First-principles data

When gaseous Ti(NCO)(OMe)3 (name: (isocyanato)trimethoxotitanium) is calculated with ωB97M-V//ωB97X-D3(BJ), the cation relaxation energy (E_relaxed − E_neutral geometry) is -0.58 eV and the energy of the optimised anion relative to the vertically formed anion is -1.03 eV.